DFT results

crystal; space group; case; theory; remark; result
barium trisulfide (BaS₃); Aea2, No. 41; +2.4% [010] uniaxial strain, lateral dimensions fixed; PBEsol; -; "E(ε) − E(0) 2.567 meV atom⁻¹; uniaxial stress (tension positive) 1.240 GPa"
AgLi₂LaP₂; P3̄m1, No. 164; uniaxially strained by +1.5% along [0001]; r²SCAN; -; "E(ε) − E(0) 1.481 meV atom⁻¹; uniaxial stress (tension positive) 1.725 GPa"
zinc aluminum selenide (ZnAl₂Se₄); I4̄2m, No. 121; biaxial ε∥ = +2%, (110) plane; PET-MAD-S 1.6+D3(BJ) (machine-learned potential); -; "E(ε) − E(0) 6.548 meV atom⁻¹; mean biaxial stress (tension positive) 2.131 GPa"
Cd₆Te₅Se; Cm, No. 8; biaxial ε∥ = +2.25%, (010) plane; PBEsol; -; "E(ε) − E(0) 6.716 meV atom⁻¹; mean biaxial stress (tension positive) 1.452 GPa"
ilmenite-type sodium niobium oxide; R3̄, No. 148; biaxial ε∥ = +2%, (0001) plane; vdW-DF2; -; "E(ε) − E(0) 8.087 meV atom⁻¹; mean biaxial stress (tension positive) 4.849 GPa"
coesite (SiO2); C2/c; -0.5% biaxial strain in the (010) plane; r²SCAN; -; "E(ε) − E(0) 0.452 meV atom⁻¹; mean biaxial stress (tension positive) -1.281 GPa"
FrLiHgS₂; I4̄m2, No. 119; +1.5% shear deformation between [110] and [001]; PBEsol; -; "E(ε) − E(0) 0.269 meV atom⁻¹; shear stress σs 0.227 GPa"
D1a WNi₄; -; +2.4% [110] uniaxial strain, lateral dimensions fixed; MEAM (force field); -; "E(ε) − E(0) 8.214 meV atom⁻¹; uniaxial stress (tension positive) 9.099 GPa"
TaNbCuAl₃; R3m, No. 160; uniaxially strained by +2% along [11̄00]; HISS; -; "E(ε) − E(0) 5.707 meV atom⁻¹; uniaxial stress (tension positive) 5.999 GPa"
Al₃InS₆; Cm, No. 8; biaxial ε∥ = +1%, (001) plane; MACE-MPA-0 (machine-learned potential); -; "E(ε) − E(0) 1.134 meV atom⁻¹; mean biaxial stress (tension positive) 0.682 GPa"
copper zinc tin sulfide (Cu₂ZnSnS₄); P4̄2m, No. 111; biaxial ε∥ = -3.6%, (001) plane; PET-OMAD-S (machine-learned potential); -; "E(ε) − E(0) 12.99 meV atom⁻¹; mean biaxial stress (tension positive) -3.074 GPa"
Ba2CrSbO6; Fm-3m; +1.5% biaxial strain in the (111) plane; PET-OMat-S (machine-learned potential); -; "E(ε) − E(0) 5.656 meV atom⁻¹; mean biaxial stress (tension positive) 4.316 GPa"
InGaP₂; P3m1, No. 156; -2.25% [11̄00] uniaxial strain, lateral dimensions fixed; r²SCAN; -; "E(ε) − E(0) 5.152 meV atom⁻¹; uniaxial stress (tension positive) -3.144 GPa"
α-tin(II) selenide; -; +2.25% shear deformation between [010] and [100]; rVV10; -; "E(ε) − E(0) 0.363 meV atom⁻¹; shear stress σs 0.179 GPa"
tetragonal perovskite potassium niobium oxide; -; uniaxially strained by -1.5% along [001]; PBEsol; -; "E(ε) − E(0) 1.326 meV atom⁻¹; uniaxial stress (tension positive) -2.370 GPa"
RbMgH₂F; P4/mmm, No. 123; +2.25% [110] uniaxial strain, lateral dimensions fixed; LDA; -; "E(ε) − E(0) 2.199 meV atom⁻¹; uniaxial stress (tension positive) 2.392 GPa"
polonium(IV) oxide (PoO₂); Fm3̄m, No. 225; biaxially strained by +3% in the (001) plane, cell otherwise fixed; r²SCAN; -; "E(ε) − E(0) 32.10 meV atom⁻¹; mean biaxial stress (tension positive) 11.87 GPa"
MgAlIn₂; I4̄m2, No. 119; biaxial ε∥ = -1.5%, (001) plane; PBEsol; doubtful; E(ε) − E(0) 2.805 meV atom⁻¹
InAl₂N₃; P3̄m1, No. 164; uniaxially strained by +0.8% along [112̄0]; PBEsol; -; "E(ε) − E(0) 0.669 meV atom⁻¹; uniaxial stress (tension positive) 2.982 GPa"
Ga₂AlNP₂; Imm2, No. 44; biaxial ε∥ = -2%, (001) plane; r²SCAN; -; "E(ε) − E(0) 7.798 meV atom⁻¹; mean biaxial stress (tension positive) -3.802 GPa"
Sn₃GeO₈; P4̄m2, No. 115; biaxially strained by +2% in the (110) plane, cell otherwise fixed; r²SCAN; -; "E(ε) − E(0) 11.31 meV atom⁻¹; mean biaxial stress (tension positive) 6.788 GPa"
rock-salt SnTe; Fm-3m; -0.75% uniaxial strain along [001]; LDA; -; "E(ε) − E(0) 0.815 meV atom⁻¹; uniaxial stress (tension positive) -1.160 GPa"
CsRbNa₂Ti₂O₆; Amm2, No. 38; uniaxially strained by +1.2% along [100]; r²SCAN; -; "E(ε) − E(0) 1.388 meV atom⁻¹; uniaxial stress (tension positive) 2.425 GPa"
KNa₂P; Pmmn, No. 59; biaxial ε∥ = +0.75%, (001) plane; r²SCAN; -; "E(ε) − E(0) 0.329 meV atom⁻¹; mean biaxial stress (tension positive) 0.248 GPa"
WO3; Pbcm; -0.75% uniaxial strain along [100]; PET-OMat-S (machine-learned potential); doubtful; "E(ε) − E(0) 1.458 meV atom⁻¹; uniaxial stress (tension positive) -4.609 GPa"
Cd2ZnTe3; P3m1; +0.5% biaxial strain in the (0001) plane; r²SCAN; -; "E(ε) − E(0) 0.392 meV atom⁻¹; mean biaxial stress (tension positive) 0.380 GPa"
scheelite scandium orthovanadate; -; biaxial ε∥ = +1.5%, (001) plane; MS-B86bl; -; "E(ε) − E(0) 4.041 meV atom⁻¹; mean biaxial stress (tension positive) 4.435 GPa"
HfNb2N; P4/nmm; +1% biaxial strain in the (001) plane; r2SCAN+SOC; -; "E(ε) − E(0) 2.878 meV atom⁻¹; mean biaxial stress (tension positive) 2.874 GPa"
Cd₂Zn₃Te₅; I4̄m2, No. 119; +1.2% shear deformation between [100] and [001]; r2SCAN+SOC; -; "E(ε) − E(0) 0.360 meV atom⁻¹; shear stress σs 0.308 GPa"
BeZn3Te4; P-43m; +3% biaxial strain in the (001) plane, other dimensions held; PBEsol; -; "E(ε) − E(0) 15.79 meV atom⁻¹; mean biaxial stress (tension positive) 3.090 GPa"
NaYO2; P63/mmc; +2% uniaxial strain along [11-20]; BLYP; -; "E(ε) − E(0) 3.089 meV atom⁻¹; uniaxial stress (tension positive) 3.579 GPa"
Ti3Ag; Pm-3n; -3% biaxial strain in the (001) plane; PET-OMat-S (machine-learned potential); -; "E(ε) − E(0) 24.10 meV atom⁻¹; mean biaxial stress (tension positive) -7.690 GPa"